Computed values

r2SCAN predicts that the sulfur–beryllium complex (SO–BeGa) in monoclinic Ga2O3 (charge +3, at a 6-fold site of Ga and a 4-fold site of O, C1 but nearly Cs symmetry, atom: the defect's S, with 2 O, 1 Be and 1 Ga as neighbours) (remark: the structure may be metastable in r2SCAN) has an Einstein frequency along the stiffest axis (all other atoms fixed) of 585 1/cm, a second-highest vibrational wavenumber from the single-atom partial Hessian (all other atoms frozen) of 554 1/cm and a single-atom vibrational frequency in the softest direction with all other atoms frozen of 372 1/cm.
RPBE//r²SCAN+rVV10 gives the removal of one surface atom as Ru(g) on initially bare Ru(0001), after adsorbing 15.9 O per nm² (0.76 nm² cell) (remark: not checked against measurements; an upper bound) an E_removal (easiest site found, any ligands from the surface) of 7.25 eV.
LDA gives HfO2 with the monoclinic P21/c structure, Ca acceptors on 3.12% of the cation sublattice, O-site vacancies (1.56%) providing charge compensation (Hf31CaO63 SQS supercell, one configuration, matched to the polar phase's (001) plane at -1% biaxial strain, own lowest-energy orientation) (remark: not checked against measurements) a mean strain-clamped static permittivity, electronic plus ionic of 16.8, a clamped out-of-plane static dielectric constant with the long axis normal to the film and the 2-fold axis in-plane of 14.3, an average high-frequency dielectric constant ε∞ of 4.95, a lowest eigenvalue of the clamped static dielectric tensor of 14.0, an intermediate principal static κ at fixed strain of 17.8 and a highest principal component of the static clamped-strain permittivity of 18.5.
DD-r²SCAN predicts that the hydrogen–phosphorus complex (H_i–P_Si) in 4H-SiC (P6_3mc) (hexagonal Si site, spin moment 1 μB in charge state +1 and 0 μB in charge state 0, metastable in charge state 0) (remark: one charge is never the lowest (negative U); such values missed their lab check) has an energy released on relaxing charge state +1 from the equilibrium geometry of charge state 0 to its own of 0.58 eV, a Huang–Rhys factor on the q = +1 potential energy surface, starting from the q = 0 structure of 11, an accepting-mode phonon energy ħΩ for charge state +1, along the +1/0 configuration coordinate of 48 meV, an energy released on relaxing charge state 0 from the equilibrium geometry of charge state +1 to its own of 0.55 eV, a Huang–Rhys factor on the q = 0 potential energy surface, starting from the q = +1 structure of 8.4 and an accepting-mode phonon energy ħΩ for charge state 0, along the +1/0 configuration coordinate of 60 meV.
HSE06 on r²SCAN geometries gives an O atom (bonded to 3 Ga; 3.29 Å from the defect) at an O vacancy (charge 0; the missing O was bonded to 3 Ga; nearest metals Ga at 1.6 Å, Ga at 1.6 Å, Ga at 2.3 Å, Ga at 3.3 Å and Ga at 3.7 Å) in gallium zinc oxide (amorphous, 5 Ga per 1 Zn) (remark: such values missed their lab check; a learned potential made the glass) a ¹⁷O C_Q of 6.54 MHz.
r2SCAN predicts that wz-Ga0.75Sc0.25N with a cation-site La concentration of 4.17% (fully relaxed, one Ga34Sc12La2N48 SQS, lowest unconstrained polarization switching pathway found for 48 f.u.) (remark: not checked against measurements) has a ferroelectric switching barrier of 81.6 meV per formula unit.
ωB97M-V//ωB97X-D3(BJ) predicts that the gas-phase dissociation MeCHO → CH3CO + H (parent molecule: acetaldehyde) (remark: not checked against measurements) has a ΔE_diss(0 K) of 3.76 eV.
ωB97M(2)//PBE0-D3(BJ) predicts that the gas-phase reaction CuCl(N2) → CuCl + N2 (remark: this method missed its lab check) has a reaction enthalpy for bond cleavage at 298 K of 124.7 kJ/mol.
r²SCAN+rVV10 gives the reaction PH2* → PH* + H* (decomposition of an adsorbed fragment; the group's H moves to a surface Si atom that is two bonds from its site, and its P atom bonds to a surface Si atom that is two bonds from its site) at the two atoms of one dimer (Si-PH2 and Si-H) on otherwise clean Si(001)-2×1 with in-plane strain ε∥ = −3.0% (surface supercell of 2.22 nm²) (remark: a bare dimer is flat rather than buckled in some state) a H-Si internuclear distance across the new bond in the optimized product structure of 1.49 Å and a P-Si internuclear distance across the new bond in the optimized product structure of 2.37 Å.
rev-vdW-DF2 gives SiF4 on an initially clean (110) surface of NiAl (adsorbed without dissociation, 1.08/nm²) (remark: the same calculation in r2SCAN+rVV10 missed its lab check; partly dissociated, with a bond stretched by over 18%) an adsorbate binding energy Eb (more negative = stronger binding) of -0.53 eV.
HSE06 predicts that interstitial oxygen near the interface between amorphous Al2O3 and the underlying amorphous InGaZnO4 (5.0 Å into the amorphous Al2O3 from interface 2, bonded to 2 Al + 1 O at charge 0, bonded to 3 Al at charge -2, Fermi level at the VBM of amorphous InGaZnO4, against O2 molecules) (remark: one site in one model; not converged with the cell's size; not checked against measurements) has a ΔEf, charge state -1 of 3.18 eV.
RPBE on rescaled r²SCAN geometries gives a free-standing 0.6 nm diameter [010] nanowire of NiSi (Pnma) (8 atoms per repeat, as Ni4Si4) a Fermi-level DOS per atom of 0.790 states/(eV atom).
RPBE on rescaled rev-vdW-DF2 geometries predicts that a single Mo_Si defect 3.0 Å beneath the Si-terminated NiSi2(111) surface (relaxed Mo position: off-site) (remark: the same calculation in rev-vdW-DF2 missed its lab check on pure metals) has a substitution energy of Mo for Si relative to bulk Mo and bulk Si of 0.77 eV and an energy of the impurity at this site relative to the same kind of site 4.6 Å deep (negative means more stable here) of 0.10 eV.
PBE0-D3(BJ) gives the gas-phase reaction NiCl2(py) → NiCl2 + pyridine (py: pyridine) a d(Ni-N) to the leaving ligand in the reactant of 2.004 Å, a sum of Wiberg-Mayer bond orders to the leaving ligand of 0.33, a relaxed bond force constant k_relaxed for the bond that dissociates of 137 N/m, a Q_Bader(L), L = leaving ligand, reactant geometry of 0.15 e and a ΔE_elec for dissociation into unrelaxed fragments of 163 kJ/mol.
RPBE//r²SCAN+rVV10 gives the removal of one surface atom as HfF4(g) on amorphous HfO2 with 6.7 OH per nm², after replacing 3.3 OH per nm² by F (1.20 nm² cell) (remark: not checked against measurements; a rebuilt layer, which a real surface needn't reach; an upper bound; one patch of a glass that a learned potential made) an E_removal (easiest site found, any ligands from the surface) of 2.78 eV.
one-shot HSE06 on r²SCAN+rVV10 orbitals and geometries gives a vacuum-separated ZrO2 (001) slab containing 8 cation planes and constructed from the non-centrosymmetric orthorhombic structure (space group Pca2_1) (c as the polar axis, unpassivated, surface polarity assigned as cleaved) (remark: not checked against measurements) a parent-crystal ΔE vs. bulk monoclinic (P21/c) of 62.4 meV per cation.
r2SCAN predicts that the Σ89 (13 3 0)[001] symmetric tilt grain boundary in bcc Mo (remark: this method missed its lab check) has an interfacial energy of the grain boundary of 2.102 J/m2 and a ΔV/A of 0.23 Å.
DD-PBE0 predicts that H at an interstitial site in amorphous In-Ga oxide (In:Ga = 1:2 at. ratio) (180-atom supercell, sample 5, EF at the CBM, referenced to ½H2) (remark: a learned potential made the glass; not checked against measurements; includes a lasting rearrangement of the glass) has a formation energy of a hydroxyl with two nearby trapped electrons at the most stable site in charge state -1 of -0.31 eV.
HSE06 on r²SCAN geometries predicts that an O atom (neighbours Zn at 1.94 Å (which has 4 O), Zn at 1.95 Å (4 O), Zn at 1.97 Å (3 O), Zn at 2.01 Å (3 O); 2.65 Å from the defect) at an O vacancy (charge 0; the missing O was bonded to 4 Zn; nearest metals Zn at 1.5 Å, Zn at 1.8 Å, Zn at 2.0 Å, Zn at 2.4 Å and Zn at 3.2 Å) in amorphous In-Zn oxide (In:Zn = 1:5) (remark: such values missed their lab check; a learned potential made the glass) has a ¹⁷O C_Q of 2.21 MHz and a quadrupolar asymmetry of 0.76.
scalar-relativistic Hartree-Fock gives a free pair of neutral beryllium and iron atoms (lowest potential curve found, separated-atom asymptote set to zero) (remark: not checked against measurements) a pair interaction energy at an interatomic distance of 0.35 Å of 623.0 eV, a pair interaction energy at an interatomic distance of 0.4 Å of 443.2 eV, a pair interaction energy at an interatomic distance of 0.45 Å of 326.5 eV, a pair interaction energy at an interatomic distance of 0.5 Å of 246.0 eV, a pair interaction energy at an interatomic distance of 0.6 Å of 142.4 eV and a pair interaction energy at an interatomic distance of 0.7 Å of 83.04 eV.
r²SCAN+rVV10 predicts that polar orthorhombic (Pca21) ZrO2 with Ti on 9.38% of the cation sites (stress-free, one quasi-random Zr29Ti3O64 cell, lowest unconstrained path found for polarization reversal in 32 formula units) (remark: not checked against measurements) has a ferroelectric switching barrier of 18.5 meV per formula unit.
r2SCAN gives an O atom (bonded to 1 In, 1 Ga and 2 Zn; 2.61 Å from the defect) at interstitial H (charge -1; as H on metal; nearest metals Ga at 1.6 Å, Zn at 1.8 Å, Zn at 2.9 Å, Ga at 3.1 Å and Zn at 3.5 Å) in InGaZnO4 with an amorphous structure (remark: such values missed their lab check; a learned potential made the glass; usually not the lowest form at this charge; includes a lasting rearrangement of the glass) a ¹⁷O C_Q of -1.49 MHz and a quadrupolar asymmetry of 0.76.
r²SCAN + a Boltzmann size-effect model gives A15 Mo3Ge ((001) surface orientation, in-plane transport direction orthogonal to [100], no grain boundaries, purely diffuse surface scattering) (remark: not checked against measurements; its bulk resistivity comes from a calculation that missed its lab check) a resistivity of a 5 nm wide square wire at 295 K of 34.9 μΩ-cm, a resistivity of a 10 nm wide square wire at 295 K of 24.6 μΩ-cm and a resistivity of a 20 nm wide square wire at 295 K of 19.6 μΩ-cm.
HSE06 gives tungsten on the gallium site (WGa) in CuAu-I Ga0.5Al0.5As (ordered phase of the alloy) (remark: spin-orbit coupling matters here, and is left out; less sure for a partly filled d or f shell; a charge may not be stable) a (-/0) thermodynamic transition level above the valence band edge of 1.75 eV and a (-/0) thermodynamic transition level below the conduction band edge of 0.10 eV.
ωB97M-V//ωB97X-D3(BJ) predicts that the gas-phase dissociative electron attachment e⁻ + SnCl2(OEt) → SnCl(OEt) + Cl⁻ (remark: not checked against measurements) has an Eth (thermochemical, 0 K) of -1.78 eV.
PBE0-D3(BJ) predicts that the gas-phase reaction GaH2(NiPr2) → GaH2(NHiPr) + propene (remark: not checked against measurements) has an enthalpy of activation at 298 K (one step) of 280.4 kJ/mol and a Δ‡S (one step, 298 K, 1 bar) of 8 J/(mol K).
r²SCAN+rVV10 gives brookite TiO2 with 1 Te for Ti in 16 formula units (stress-free, space group P1) (remark: not checked against measurements; the brookite cell's phonons weren't tested) an average bond length at the Ti sites of 1.947 Å, a Ti effective coordination number of 5.8, an average bond length at the Te sites of 2.056 Å and a Te effective coordination number of 5.3.
PBEsol ΔSCF on r²SCAN+rVV10 geometries predicts that a Hf atom (in C6H18HfN3; bonded to 3 N, and to 2 O of the surface) of the adsorbed product of the step O-H* + Hf(NMe2)4 → O-Hf(NMe2)3* + HNMe2 on AlN(10-10), with one OH on each top Al and one H on each top N (coverage 1.08 per nm²) (remark: its lab check passed, but had no case like this; the surface is metastable, as it has a lower form; its calibration, in a metal, may not carry over; the product may have lower forms; less sure for a transition metal in a compound) has a Hf 4f7/2 core ionization energy (relative to the vacuum level of the surface with no adsorbate, calibrated using one experimental peak) of 19.38 eV.
r²SCAN + Boltzmann transport gives fcc Ir(110) with one adsorbed F atom per cell (125 Å² surface cell) (remark: this method missed its lab check) a diffuse scattering fraction 1 - p (0 for specular scattering) of 0.542, a surface-scattering contribution to the resistivity–thickness product per surface, thick-film limit, averaged over current directions of 3.79 μΩ cm nm, a one surface's contribution to (ρ − ρ0)d in a thick film with current along [1-10] of 2.75 μΩ cm nm, a one surface's contribution to (ρ − ρ0)d in a thick film with current along [001] of 4.82 μΩ cm nm, a per-defect diffuse scattering cross section of 8.2 Å² and a rise in ρd above the clean-surface value, normalised to one defect per nm² of 0.57 μΩ cm nm.
r²SCAN + T-matrix and Boltzmann transport predicts that tin on the gallium site (SnGa) in wurtzite GaN (charge state +1, free-carrier scattering neglected, defect concentration 1 × 10²⁰ cm⁻³, directionally averaged) (remark: this method missed its lab check on dopants that give free carriers; the defect's scattering is probably a little low) has a lattice thermal conductivity suppression (1 − κL/κL,0) at room temperature of 33 % and an additional thermal resistivity at room temperature of 2.1 m K/kW.
r²SCAN+rVV10 predicts that the La2O3 (0001) facet (hexagonal phase, hydroxylated with OH, rearranged) after an areal HF uptake of 6.7 nm⁻² (cell area 1.20 nm²) (remark: a rebuilt layer, which a real surface needn't reach; from a provisional projection) has an initial-state average ICOHP of the back bonds to La left unbroken, for surface O that gains 1 added H neighbors of -3.19 eV and an avg. ICOHP (O–La back bonds, intact), after modification, surface O bound to 1 added H of -2.03 eV.
PBEsol on HSE06 geometries gives a native oxygen interstitial (O_i) in alpha-Al2O3 (q = +1, S = 1/2, approximately C1 symmetry) a total net spin on aluminum atoms of 0.01 electrons and a total net spin on oxygen atoms of 0.99 electrons.